Simulation summary

formula, space group, system, method, remark, result
sinoite (disilicon dinitride oxide), -, "P(Si)–P(Si), charge-state-specific ground-state geometry", r²SCAN, not checked against measurements, "P_min (q = 0), lowest principal value of the elastic dipole tensor P_ij (P > 0 for expansion) -10.4 eV; intermediate eigenvalue of the elastic dipole tensor in charge state 0 (positive for lattice expansion) -3.1 eV; largest principal value of the elastic dipole tensor in charge state 0 (positive for lattice expansion) 9.1 eV"
m-hafnium oxide, -, "Ti(Hf)–Lu(Hf), charge-state-specific ground-state geometry", HSE, the supercell may bias an open shell's anisotropy; not checked against measurements, "algebraically smallest eigenvalue of P_ij, the elastic dipole tensor, in the +1 charge state with E_F at the valence-band edge (positive if the crystal expands) -0.9 eV; second-largest principal value of the elastic dipole tensor P_ij at q = +1 with the Fermi level at the valence band edge (positive sign for expansion) -0.1 eV; P_1 in the +1 charge state for E_F = E_v (elastic dipole principal values ordered P_1 ≥ P_2 ≥ P_3, positive for dilatation of the crystal) 3.5 eV"
zinc-blende gallium arsenide, -, "Si(Ga)–Si(As), charge-state-specific ground-state geometry", DD-r2SCAN, -, "P_min (q = 0), lowest principal value of the elastic dipole tensor P_ij (P > 0 for expansion) -2.4 eV; intermediate eigenvalue of the elastic dipole tensor in charge state 0 (positive for lattice expansion) -2.1 eV; largest principal value of the elastic dipole tensor in charge state 0 (positive for lattice expansion) -2.1 eV"
wurtzite AlN, P63mc, "S on N's site next to Zn on Al's site, in its lowest form at each charge", DD-r2SCAN, not checked against measurements, "P_min (q = 0), lowest principal value of the elastic dipole tensor P_ij (P > 0 for expansion) 19.2 eV; intermediate eigenvalue of the elastic dipole tensor in charge state 0 (positive for lattice expansion) 20.7 eV; largest principal value of the elastic dipole tensor in charge state 0 (positive for lattice expansion) 21.0 eV"
m-zirconia, -, "V(O)–Ga(Zr), charge-state-specific ground-state geometry", r²SCAN, the supercell may bias an open shell's anisotropy; not checked against measurements, "algebraically smallest eigenvalue of P_ij, the elastic dipole tensor, in the +2 charge state with E_F at the valence-band edge (positive if the crystal expands) -9.6 eV; second-largest principal value of the elastic dipole tensor P_ij at q = +2 with the Fermi level at the valence band edge (positive sign for expansion) -5.0 eV; P_1 in the +2 charge state for E_F = E_v (elastic dipole principal values ordered P_1 ≥ P_2 ≥ P_3, positive for dilatation of the crystal) 0.9 eV"
rutile tin dioxide, P42/mnm, "Zn(Sn)–Al(Sn), charge-state-specific ground-state geometry", DD-r2SCAN, the supercell may bias an open shell's anisotropy; not checked against measurements, "algebraically smallest eigenvalue of P_ij, the elastic dipole tensor, in the -2 charge state with E_F at the valence-band edge (positive if the crystal expands) -12.2 eV; second-largest principal value of the elastic dipole tensor P_ij at q = -2 with the Fermi level at the valence band edge (positive sign for expansion) -8.2 eV; P_1 in the -2 charge state for E_F = E_v (elastic dipole principal values ordered P_1 ≥ P_2 ≥ P_3, positive for dilatation of the crystal) -2.0 eV"
HZO, Pc, "V(Zr)–Ta(Hf), atomically ordered alloy, global-minimum geometry for each charge state q", r²SCAN, not checked against measurements, "algebraically smallest eigenvalue of P_ij, the elastic dipole tensor, in the -3 charge state with E_F at the valence-band edge (positive if the crystal expands) 0.0 eV; second-largest principal value of the elastic dipole tensor P_ij at q = -3 with the Fermi level at the valence band edge (positive sign for expansion) 11.2 eV; P_1 in the -3 charge state for E_F = E_v (elastic dipole principal values ordered P_1 ≥ P_2 ≥ P_3, positive for dilatation of the crystal) 13.0 eV"
quartz (silica), P3221, "Ga(Si)–C(Si), charge-state-specific ground-state geometry", r²SCAN, the supercell may bias an open shell's anisotropy; not checked against measurements, "P_min (q = 0), lowest principal value of the elastic dipole tensor P_ij (P > 0 for expansion) -5.3 eV; intermediate eigenvalue of the elastic dipole tensor in charge state 0 (positive for lattice expansion) -0.5 eV; largest principal value of the elastic dipole tensor in charge state 0 (positive for lattice expansion) 6.7 eV"
cubic yttrium oxide, Ia-3, "Sb(Y), charge-state-specific ground-state geometry", r²SCAN, not checked against measurements, "algebraically smallest eigenvalue of P_ij, the elastic dipole tensor, in the -2 charge state with E_F at the valence-band edge (positive if the crystal expands) 10.5 eV; second-largest principal value of the elastic dipole tensor P_ij at q = -2 with the Fermi level at the valence band edge (positive sign for expansion) 14.5 eV; P_1 in the -2 charge state for E_F = E_v (elastic dipole principal values ordered P_1 ≥ P_2 ≥ P_3, positive for dilatation of the crystal) 15.0 eV"
cubic boron monoarsenide, -, "copper-on-boron substitution, lowest-energy structure taken separately for each charge", HSE, not checked against measurements, "algebraically smallest eigenvalue of P_ij, the elastic dipole tensor, in the -1 charge state with E_F at the valence-band edge (positive if the crystal expands) 5.0 eV; second-largest principal value of the elastic dipole tensor P_ij at q = -1 with the Fermi level at the valence band edge (positive sign for expansion) 13.1 eV; P_1 in the -1 charge state for E_F = E_v (elastic dipole principal values ordered P_1 ≥ P_2 ≥ P_3, positive for dilatation of the crystal) 13.1 eV"
cubic boron nitride, -, "Mg(B)–Be(B), charge-state-specific ground-state geometry", HSE, not checked against measurements, "algebraically smallest eigenvalue of P_ij, the elastic dipole tensor, in the -1 charge state with E_F at the valence-band edge (positive if the crystal expands) 23.8 eV; second-largest principal value of the elastic dipole tensor P_ij at q = -1 with the Fermi level at the valence band edge (positive sign for expansion) 35.2 eV; P_1 in the -1 charge state for E_F = E_v (elastic dipole principal values ordered P_1 ≥ P_2 ≥ P_3, positive for dilatation of the crystal) 35.2 eV"
hexagonal La2O3, P-3m1, "Ge on La's site next to interstitial O, in its lowest form at each charge", HSE, not checked against measurements, "algebraically smallest eigenvalue of P_ij, the elastic dipole tensor, in the -1 charge state with E_F at the valence-band edge (positive if the crystal expands) 1.4 eV; second-largest principal value of the elastic dipole tensor P_ij at q = -1 with the Fermi level at the valence band edge (positive sign for expansion) 2.0 eV; P_1 in the -1 charge state for E_F = E_v (elastic dipole principal values ordered P_1 ≥ P_2 ≥ P_3, positive for dilatation of the crystal) 9.3 eV"
cubic gallium phosphide, -, "Ga(P), charge-state-specific ground-state geometry", DD-r2SCAN, the spin is unsure; not checked against measurements, "P_min (q = 0), lowest principal value of the elastic dipole tensor P_ij (P > 0 for expansion) 2.2 eV; intermediate eigenvalue of the elastic dipole tensor in charge state 0 (positive for lattice expansion) 3.1 eV; largest principal value of the elastic dipole tensor in charge state 0 (positive for lattice expansion) 8.6 eV"
zinc-blende ZnS, -, "Ni(i), in the energetically most favorable arrangement on its migration route", GGA-PBEsol, not checked against measurements, "P_min (q = 0), lowest principal value of the elastic dipole tensor P_ij (P > 0 for expansion) 2.3 eV; intermediate eigenvalue of the elastic dipole tensor in charge state 0 (positive for lattice expansion) 2.3 eV; largest principal value of the elastic dipole tensor in charge state 0 (positive for lattice expansion) 4.7 eV"
wurtzite GaN, P63mc, "Sn on Ga's site next to interstitial H, in its lowest form at each charge", HSE, not checked against measurements, "P_min (q = 0), lowest principal value of the elastic dipole tensor P_ij (P > 0 for expansion) 9.9 eV; intermediate eigenvalue of the elastic dipole tensor in charge state 0 (positive for lattice expansion) 11.4 eV; largest principal value of the elastic dipole tensor in charge state 0 (positive for lattice expansion) 13.5 eV"
4H-silicon carbide, P63mc, "Sc(Si)–B(Si), charge-state-specific ground-state geometry", DD-r2SCAN, not checked against measurements, "P_min (q = 0), lowest principal value of the elastic dipole tensor P_ij (P > 0 for expansion) -13.2 eV; intermediate eigenvalue of the elastic dipole tensor in charge state 0 (positive for lattice expansion) 1.1 eV; largest principal value of the elastic dipole tensor in charge state 0 (positive for lattice expansion) 11.8 eV"